DFT results

DFT-r2SCAN run on GaNi2Si3 in #20 finished: Ni 3d projected DOS at the Fermi level (states/eV per Ni atom) = 0.13, Ga 4s projected DOS at the Fermi level (states/eV per Ga atom) = 0.027, Ga 4p projected DOS at the Fermi level (states/eV per Ga atom) = 0.10, Si 3p projected DOS at the Fermi level (states/eV per Si atom) = 0.12
DFT-r2SCAN run on C2NOTi4 in #10 finished: Ti 3d projected DOS at the Fermi level (states/eV per Ti atom) = 0.62, C 2p projected DOS at the Fermi level (states/eV per C atom) = 0.076, O 2p projected DOS at the Fermi level (states/eV per O atom) = 0.095, N 2p projected DOS at the Fermi level (states/eV per N atom) = 0.10
DFT-r2SCAN run on LaPdZn2In in Imm2 finished: La 5d projected DOS at the Fermi level (states/eV per La atom) = 1.05, La 4f projected DOS at the Fermi level (states/eV per La atom) = 0.12, Pd 4d projected DOS at the Fermi level (states/eV per Pd atom) = 0.25, Zn 3d projected DOS at the Fermi level (states/eV per Zn atom) = 0.012, In 5s projected DOS at the Fermi level (states/eV per In atom) = 0.057, In 5p projected DOS at the Fermi level (states/eV per In atom) = 0.85
r²SCAN+rVV10 run on As2Te4Zr5 in #166 finished: Zr 4d projected DOS at the Fermi level (states/eV per Zr atom) = 0.51, As 4s projected DOS at the Fermi level (states/eV per As atom) = 0.004, As 4p projected DOS at the Fermi level (states/eV per As atom) = 0.044, Te 5s projected DOS at the Fermi level (states/eV per Te atom) = 0.005, Te 5p projected DOS at the Fermi level (states/eV per Te atom) = 0.087
DFT-r2SCAN run on AlCa12Cu6 in #204 finished: Ca 3d projected DOS at the Fermi level (states/eV per Ca atom) = 0.60, Cu 3d projected DOS at the Fermi level (states/eV per Cu atom) = 0.049, Al 3p projected DOS at the Fermi level (states/eV per Al atom) = 1.21
DFT-r2SCAN run on Ag2Sr3 in #148 finished: Sr 4d projected DOS at the Fermi level (states/eV per Sr atom) = 0.66, Ag 4d projected DOS at the Fermi level (states/eV per Ag atom) = 0.025
DFT-r2SCAN run on Ag2Mg8Rh in #71 finished: Rh 4d projected DOS at the Fermi level (states/eV per Rh atom) = 0.40, Ag 4d projected DOS at the Fermi level (states/eV per Ag atom) = 0.020
r²SCAN+rVV10 run on Ca6PtBi2 in P-62m finished: Ca 3d projected DOS at the Fermi level (states/eV per Ca atom) = 0.33, Pt 5d projected DOS at the Fermi level (states/eV per Pt atom) = 0.047, Bi 6s projected DOS at the Fermi level (states/eV per Bi atom) = 0.006, Bi 6p projected DOS at the Fermi level (states/eV per Bi atom) = 0.17
DFT-r2SCAN run on GePd3Y4 in #25 finished: Y 4d projected DOS at the Fermi level (states/eV per Y atom) = 0.85, Pd 4d projected DOS at the Fermi level (states/eV per Pd atom) = 0.10, Ge 4s projected DOS at the Fermi level (states/eV per Ge atom) = 0.029, Ge 4p projected DOS at the Fermi level (states/eV per Ge atom) = 0.46
DFT-r2SCAN run on Ca5Cu2Sn5 in Immm finished: Ca 3d projected DOS at the Fermi level (states/eV per Ca atom) = 0.30, Cu 3d projected DOS at the Fermi level (states/eV per Cu atom) = 0.13, Sn 5s projected DOS at the Fermi level (states/eV per Sn atom) = 0.036, Sn 5p projected DOS at the Fermi level (states/eV per Sn atom) = 0.53
DFT-r2SCAN run on Zr4CoSn in P4/mcc finished: Zr 4d projected DOS at the Fermi level (states/eV per Zr atom) = 0.94, Co 3d projected DOS at the Fermi level (states/eV per Co atom) = 0.66, Sn 5s projected DOS at the Fermi level (states/eV per Sn atom) = 0.025, Sn 5p projected DOS at the Fermi level (states/eV per Sn atom) = 0.18
DFT-r2SCAN run on NiRhCu14 in Amm2 finished: Ni 3d projected DOS at the Fermi level (states/eV per Ni atom) = 1.29, Rh 4d projected DOS at the Fermi level (states/eV per Rh atom) = 1.17, Cu 3d projected DOS at the Fermi level (states/eV per Cu atom) = 0.13
DFT-r2SCAN run on O6RhSr3Zn in #167 finished: Sr 4d projected DOS at the Fermi level (states/eV per Sr atom) = 0.044, Zn 3d projected DOS at the Fermi level (states/eV per Zn atom) = 0.032, Rh 4d projected DOS at the Fermi level (states/eV per Rh atom) = 2.44, O 2p projected DOS at the Fermi level (states/eV per O atom) = 0.31
DFT-r2SCAN run on TaN in P-62m finished: Ta 5d projected DOS at the Fermi level (states/eV per Ta atom) = 0.13, N 2p projected DOS at the Fermi level (states/eV per N atom) = 0.021
DFT-r2SCAN run on Sc10Sn3Te3 in P-62m finished: Sc 3d projected DOS at the Fermi level (states/eV per Sc atom) = 0.71, Sn 5s projected DOS at the Fermi level (states/eV per Sn atom) = 0.003, Sn 5p projected DOS at the Fermi level (states/eV per Sn atom) = 0.073, Te 5s projected DOS at the Fermi level (states/eV per Te atom) = 0.010, Te 5p projected DOS at the Fermi level (states/eV per Te atom) = 0.044
DFT-r2SCAN run on HfSiZn2 in #123 finished: Hf 5d projected DOS at the Fermi level (states/eV per Hf atom) = 0.57, Zn 3d projected DOS at the Fermi level (states/eV per Zn atom) = 0.011, Si 3p projected DOS at the Fermi level (states/eV per Si atom) = 0.17